Simulation summary

Q: What does transition-state theory on rev-vdW-DF2//r²SCAN+rVV10 give for the etch step (*O)Si(CH3)3 + COF2(g) → (*O)SiF(CH3)2 + CH3(COF)(g) (COF2 replacing CH3) on trimethylsilyl-passivated SiO₂ (101) surface (α-cristobalite model) with 2.4 ≡Si-O-SiMe3 and 2.4 OH per nm² (surface unit cell of 1.63 nm²) (remark: r2SCAN+rVV10 missed its lab check on barriers; the saddle may be that of another motion)?
A: The log10 of the rate of passing over the activation barrier in s⁻¹ per available site, gas reactant at 1 Torr, 25 °C is -20.4, the log10 of the rate of passing over the activation barrier in s⁻¹ per available site, gas reactant at 1 Torr, 250 °C is -11.5, the log10 of the rate of passing over the activation barrier in s⁻¹ per available site, gas reactant at 1 Torr, 600 °C is -6.7, the base-10 logarithm of the forward rate constant in s⁻¹ at 25 °C, with the adsorbed state as the initial state is -13.3, the base-10 logarithm of the forward rate constant in s⁻¹ at 250 °C, with the adsorbed state as the initial state is -3.1 and the base-10 logarithm of the forward rate constant in s⁻¹ at 600 °C, with the adsorbed state as the initial state is 2.4.

Task: estimate the r²SCAN-D4/SMD//B3LYP-D4 with 12 explicit outer waters result for the aqueous equilibrium [Fe(C6H6O7)(H2O)4]⁺ ⇌ [Fe(C6H5O7)(H2O)3] + H2O + H⁺ (ligand, in any protonation state: citrate) (remark: the same calculation in ωB97M-V/SMD missed its lab check; the method's mean absolute error on like measurements is 2.6 log units).
Answer: negative base-10 logarithm of the acid dissociation constant at 25 °C 1.2

Q: What does harmonic transition-state theory on r²SCAN+rVV10//rev-vdW-DF2 give for CH₂C* dissociation into CH₂* and C* on the Al/Co-terminated CoAl(110) surface (remark: the same calculation in rev-vdW-DF2 missed its lab check on barriers; a lower minimum than the products' lies just after the saddle; the slab's lower magnetic state isn't used)?
A: The base-10 logarithm of the per-site reverse rate constant in s⁻¹ at 300 °C and unit coverages is -0.7.

Task: estimate the transition-state theory on r²SCAN+rVV10 result for the reaction Si-N + H2O → Si-OH + H-N of one molecule with one Si-N bond in Si₄O₅N₂ (amorphous) (one typical site, r(Si–N) = 1.73 Å, CN of attacked Si = 2 O + 2 N, CN of leaving N = 3 Si, θ(Si–N–Si) = 107°, 129° from the reacting bond) (remark: not checked against measurements; a learned potential made the glass; other bonds change too; may be several orders of magnitude too high; includes the molecule's move from another atom, where it may react more easily; the attacked bond doesn't fully break; no tunnelling or back reaction).
Answer: log₁₀ of the elementary-step rate constant in s⁻¹ once the molecule has reached the bond, at 25 °C -17.0

Q: What does ωB97X-D3(BJ) give for the gas-phase addition MoO2I2 + NH3 → MoO(NH2)(OH)I2?
A: The Hirshfeld charge q_Mo in reactant 1 is 0.75 e, the length of the reacting H–N bond in the second reactant is 1.01 Å and the BO_Mayer(H–N) of the reacting bond in reactant 2 is 1.00.

Task: estimate the transition-state theory on r²SCAN+rVV10 result for the etch step (*Si)2(*SiH)Si(OH) + HBr(g) → (*Si)2SiBr(OH) + *SiH2 (HBr breaking the Si-Si dimer bond) on Si(100)-(2×1), with one OH and one H on each dimer, and every OH on the same side of the row (1.18 nm² cell) (remark: this method missed its lab check on barriers).
Answer: log10 of the rate of passing over the activation barrier in s⁻¹ per available site, gas reactant at 1 Torr, 25 °C -5.7, log10 of the rate of passing over the activation barrier in s⁻¹ per available site, gas reactant at 1 Torr, 250 °C -2.2, log10 of the rate of passing over the activation barrier in s⁻¹ per available site, gas reactant at 1 Torr, 600 °C -0.2, base-10 logarithm of the forward rate constant in s⁻¹ at 25 °C, with the adsorbed state as the initial state -3.3, base-10 logarithm of the forward rate constant in s⁻¹ at 250 °C, with the adsorbed state as the initial state 3.7 and base-10 logarithm of the forward rate constant in s⁻¹ at 600 °C, with the adsorbed state as the initial state 7.5

Task: estimate the DFT-PBEsol result for the open step along [11-2] on the N-ended (111) surface of TiN in Fm-3m (unreconstructed, one layer high, from the vicinal (153) surface with terraces 4.5 Å wide, second lowest-energy edge termination in PBEsol at midway chemical potentials, whose least coordinated atom is N with 2 neighbours, stoichiometric, for the N atom with 2 neighbours within 2.53 Å).
Answer: atomic shift from the bulk-truncated position perpendicular to the vicinal plane (positive toward the vacuum) -0.15 Å and mean bond strain with respect to the bulk crystal -14.9 %

Task: estimate the rev-vdW-DF2 result for the reaction Ni(iPr-amd)2* → Ni(iPr-amd)* + iPr-amd* on Si-terminated NiSi2(111) (iPr-amd: N,N'-diisopropylacetamidinate) (remark: this method missed its lab check; the path may rise further; only an estimate, as no saddle converged).
Answer: transition-state energy relative to the adsorbed reactant 1.77 eV and transition-state energy referenced to the vapour-phase reactant -1.37 eV

Task: estimate the r²SCAN+rVV10 result for SiCl₄/hydroxylated m-HfO₂(001), bridging OH density 7.6 nm⁻² (undissociated, 0.95 molecules/nm²).
Answer: shortest Cl_ads–Hf_surf bond distance 2.73 Å, shortest Si_ads–O_surf bond distance 1.64 Å, shortest H···Cl hydrogen-bond distance (surface O-H donor) 2.24 Å and largest Δr(Si–Cl) upon adsorption 0.326 Å

Task: estimate the transition-state theory on ωB97M(2)//PBE0-D3(BJ) result for the gas-phase reaction SiCl4 + H2S → SiCl3(SH) + HCl (remark: not checked against measurements; the barrier from the reactants' complex may be much higher).
Answer: common logarithm of the pseudo-unimolecular rate constant in s⁻¹ at 200 °C with the co-reactant at 100 Pa -15.7, common logarithm of the pseudo-unimolecular rate constant in s⁻¹ at 300 °C with the co-reactant at 100 Pa -12.4 and common logarithm of the pseudo-unimolecular rate constant in s⁻¹ at 400 °C with the co-reactant at 100 Pa -10.1

Task: estimate the r²SCAN+rVV10 result for the 180-degree domain wall lying in (110) in ferroelectric Pca21 Zr₀.₇₅Hf₀.₂₅O₂ (with the tetragonal pattern reversed and the polar layers in register, cations ordered with one Hf in each 12-atom cell) (remark: not checked against measurements).
Answer: computed Eg (of a single domain, on the supercell's k-mesh) 4.5 eV, computed Eg (with the walls, on the supercell's k-mesh) 4.5 eV, valence band edge relative to the single-domain value -0.02 eV and CBM relative to the single-domain CBM -0.02 eV

Task: estimate the DFT-HSE06 result for an O vacancy with added H near the interface of amorphous Al2O3 on amorphous In3GaZn2O8 (0.4 Å into the amorphous In3GaZn2O8 from interface 1) (remark: one site in one model; a lower structure may be missing; the passivant doesn't stay bonded at the defect; its depth differs with its charge; not checked against measurements).
Answer: reaction energy of passivation with H₂ as the atomic reservoir, EF at midgap of amorphous In₃GaZn₂O₈ (negative if exothermic) -1.59 eV

Task: estimate the ωB97M-V//ωB97X-D3(BJ) result for the gas-phase dissociation Mo(EtCp)(CO)(NO)⁺ → Mo(CO)(NO)⁺ + EtCp (remark: not checked against measurements; the double hybrid and the other functionals disagree; spin-contaminated).
Answer: energy of dissociation at 0 K 4.84 eV

Q: What does transition-state theory on r²SCAN+rVV10 give for the reaction O-H* + RuCp2 → O-Ru(C5H5)* + CpH (RuCp2 = bis(cyclopentadienyl)ruthenium) on amorphous TiO₂ surface with an OH density of 4.1 nm⁻² (cell footprint 1.46 nm², gas pressure set to 10 Pa) (remark: this method missed its lab check on sticking probabilities; one patch of a glass that a learned potential made)?
A: The Arrhenius activation energy Ea with the adsorbed state as initial state, T = 250 °C is 1.57 eV, the base-10 logarithm of the Arrhenius A factor for reaction from the adsorbed precursor state in s⁻¹ at 250 °C is 11.6, the log10 of the rate constant from the adsorbed state in s⁻¹ at 250 °C is -3.5, the log10 of the backward rate constant (s⁻¹) at 250 °C is 12.4 and the log10 γ (γ = reaction probability per collision) at 250 °C is -10.9.

Task: estimate the rev-vdW-DF2//r²SCAN+rVV10 result for the reaction Hf(NMe2)4 → Hf(NMe2)3* + NMe2* (Hf(NMe2)4 = tetrakis(dimethylamido)hafnium) at a full inhibitor layer of 1,3-dimethylimidazol-2-ylidene (bound by IMe → C5H7N2* + ½ H2; 3.8 per nm²) on bare Ru(0001) (1.57 nm² cell) (remark: not checked against measurements; from a constrained structure, not a true saddle).
Answer: saddle-point energy relative to the isolated reactants 6.70 eV, surface reaction barrier starting from the adsorbed state 7.30 eV and ΔE‡ shift of the TS level by the inhibitor (inhibited − uninhibited, best site on each) 9.26 eV

Task: estimate the r²SCAN+rVV10 result for SiH4 adsorbed on zinc-blende ZnS(110), with one H2S for each top Zn, a third of them split into SH and H (coverage 0.82 per nm², intact) (remark: the surface is metastable, as it has a lower form).
Answer: net QTAIM charge of the adsorbate -0.01 e and shift in the local vacuum level above the surface upon adsorption 0.03 eV

Task: estimate the DFT-r2SCAN result for rammelsbergite (NiAs2) in Pnnm (r2SCAN structure, axes c < a < b).
Answer: G/A (ballistic) across (111) 0.473 ×10¹⁵ S/m²

Task: estimate the ωB97M-V/SMD//B3LYP-D4 result for the third transition state in the aqueous cleavage of the Si-N bond of Si(NH2)3-NH2 (a cluster model of silicon nitride) by water (helped by H3PO4) (3 further explicit waters, etchant at 1 mol/L, associative path; at this point: 2 H transfers).
Answer: Si(central)–N(leaving) Wiberg index 0.44, IAO net charge q(Si) of the central atom 1.73 e and partial charge on the leaving nitrogen from intrinsic atomic orbital analysis -0.77 e

Task: estimate the r²SCAN ΔSCF on r²SCAN+rVV10 geometries result for a Mo atom (in Cl2Mo; bonded to 2 Cl, and to 4 W of the surface) of reacted MoCl5 (split into Cl2Mo (on W) and 3 × Cl (on W)) on bare (110)-oriented tungsten surface (0.88 nm⁻² coverage) (remark: not checked against measurements; other products may be lower; less sure for a transition metal in a compound).
Answer: vacuum-referenced Mo 3d5/2 binding-energy shift from Mo bonded to 6 C in gas-phase molybdenum hexacarbonyl (using the adsorbate-free surface's work function) -2.34 eV, initial-state part of the Mo 3d5/2 shift (relative to Mo bonded to 6 C in gaseous hexacarbonylmolybdenum, after adding the adsorbate-free surface's work function) 0.80 eV and final-state (screening) part of the Mo 3d5/2 shift (relative to Mo bonded to 6 C in gaseous hexacarbonylmolybdenum, after adding the adsorbate-free surface's work function) -3.14 eV

Q: What does DFT-r2SCAN give for an O atom (bonded to 1 Ga and 2 Zn; 3.24 Å from the defect) at an O vacancy (charge 0; the missing O was bonded to 1 Ga and 2 Zn; nearest metals Zn at 1.4 Å, Ga at 1.5 Å, Zn at 2.2 Å, Ga at 3.2 Å and Ga at 3.5 Å) in gallium zinc oxide (amorphous, 1 Ga per 2 Zn) (remark: not checked against measurements; a learned potential made the glass; with the core hole its sign may differ)?
A: The initial-state O 1s binding energy relative to the average for oxygen in the defect-free film is -0.13 eV and the initial-state O 1s core-level binding energy shift relative to the same atom in the defect-free structure is 0.26 eV.

Task: estimate the CCSD(T)//ωB97X-D3(BJ) result for the gas-phase dissociation SiMe(CF3) → SiMe + CF3 (remark: not checked against measurements).
Answer: D_0 3.16 eV

Q: What does optB86b-vdW on r²SCAN geometries give for interstitial Co in TiSi2 in Fddd (remark: not checked against measurements)?
A: The heat of solution of Co from bulk cobalt is 0.60 eV.

Q: What does DFT-r2SCAN give for Ga at the fcc Al Σ5 (210)[001] symmetric tilt GB (area per solute atom of 0.89 nm²) (remark: this method missed its lab check)?
A: The minimum segregation energy over all sites, relative to a substitutional site in bulk Al (negative if bound) is -0.28 eV.

Task: estimate the binary-encounter-Bethe (BEB) theory on Hartree-Fock orbitals with an ωB97M-V threshold result for gaseous Fe(CO)3(SMe2) (name: tricarbonyl(dimethyl sulfide)iron) (remark: not checked against measurements; Hartree-Fock's electronic state may differ from DFT's; a ground state's spin is unsure).
Answer: total EI cross section (8 eV) 0.260 Å², total EI cross section (10 eV) 0.717 Å², total EI cross section (12 eV) 1.21 Å², total EI cross section (15 eV) 2.21 Å², total EI cross section (20 eV) 5.20 Å² and total EI cross section (30 eV) 11.1 Å²

Q: What does DFT-PBEsol give for 2-atom Bi nucleus on a Ti(0001) substrate (energetically best arrangement flat on the substrate) (remark: the program warned about an electronic state; the slab's magnetism may be an artefact)?
A: The r_min(Bi-Bi) within the cluster is 3.28 Å, the shortest distance to a surface Ti atom is 2.72 Å, the Hirshfeld net spin population N↑ − N↓ of the cluster is 0.0 Bohr magnetons and the metal–support adhesion energy of the whole cluster, with the free cluster held in its adsorbed shape (positive if bound) is 7.27 eV.

Task: estimate the DFT-r2SCAN result for polar Pca2₁ ZrO₂ containing Cr on 12.5% of cation sites together with compensating O-site vacancies on 3.12% of O sites (fully relaxed Zr₂₈Cr₄O₆₂ supercell, one special quasi-random structure) (remark: not checked against measurements).
Answer: mean electronic dielectric constant 5.10

Q: What does RPBE//r²SCAN+rVV10 give for the etch step (*N)3SiF + HF(g) + H2O(g) → (*N)2SiF2 + *NH + H2O(g) (HF breaking the Si-N back bond, with H2O as the proton's relay) on amorphous Si₃N₄ with 4.3 × 10¹⁴ F/cm² and 4.3 × 10¹⁴ NH/cm² (Si site with initial bond lengths Si-F 1.58 Å and Si-N 1.73, 1.77, 1.80 Å, breaking the 1.77 Å bond, 1.16 nm² cell) (remark: not checked against measurements; its edge-sharing tetrahedra may be unusually reactive; one patch of a glass that a learned potential made; one site of one small amorphous model; the surface is metastable, as it has a lower form)?
A: The energy of the separated products relative to the separated reactants is -0.17 eV and the energy of the adsorbed products relative to the separated reactants is -0.30 eV.

Q: What does DFT-r2SCAN give for Zn₀.₆₇Mg₀.₃₃O (wurtzite), Sr content 8.33% of cation sites (cell relaxed to zero stress, single Zn₂₈Mg₁₆Sr₄O₄₈ SQS, all units switched together via the layered hexagonal phase) (remark: not checked against measurements)?
A: The energy barrier for polarization reversal is 76.2 meV per formula unit, the ΔE(reversed − initial), same dopant site occupancy is 1.4 meV per formula unit and the Ps = ΔP/2 along the c axis is 76.9 μC/cm2.

Q: What does PBE0-D3(BJ)//ωB97X-D3(BJ) give for the gas-phase dissociative electron attachment e⁻ + ZrCp(NH2)2 → Zr(NH2)2⁻ + Cp (remark: not checked against measurements)?
A: The Eth (thermochemical, 0 K) is 4.08 eV.

Q: What does ωB97M-V/C-PCM//B3LYP-D4 give for the reaction Si(OH)₃-SiH₃ + HF (Si-Si cleavage, aqueous, Si cluster model) (no further explicit waters, etchant at 1 mol/L, direct path with no adduct) (remark: this method missed its lab check)?
A: The free energy of the pre-reaction complex with respect to the isolated reactants at 25 °C is 5.2 kJ mol⁻¹, the Gibbs energy of the transition state relative to the separated reactants (Si-F forms, Si-Si breaks and H transfer, 25 °C) is 164.5 kJ/mol and the Gibbs free energy change from the separated reactants to the product complex at 25 °C is -138.6 kJ mol⁻¹.

Task: estimate the PBE0-D3(BJ)//ωB97X-D3(BJ) result for the Cl-loss channel forming ZrCl(NH₂)₂⁻ in DEA to gaseous ZrCl₂(NH₂)₂ (remark: not checked against measurements).
Answer: Eth (thermochemical, 0 K) 4.69 eV

Q: What does DFT-r2SCAN give for gallium-doped Hf₀.₅Zr₀.₅O₂, monoclinic P21/c polymorph, 6.25% cation-site substitution, 1.56% of O sites vacant as compensation (polar-phase (001) in-plane lattice, ε∥ = 0%, this phase in its lowest-energy epitaxial orientation, single quasirandom Hf₁₅Zr₁₅Ga₂O₆₃ supercell) (remark: not checked against measurements)?
A: The shortest axis of the pseudocubic unit cell is 5.038 Å, the intermediate pseudo-cubic cell parameter is 5.264 Å and the max(apc, bpc, cpc) is 5.290 Å.